zinc indium antimonide Zn2InSb2 (I4/mmm, no. 139); DFT (LDA) (remark: doubtful: it includes the strain energy of another functional's geometry); relative energy E_rel (reference: P-3m1 structure) 54.17 meV atom⁻¹
NiAs-type MgTe (P63/mmc, no. 194); PET-OMat-S+D3(BJ) (machine-learned potential); relative energy E_rel (reference: P-3m1 structure) -88.97 meV atom⁻¹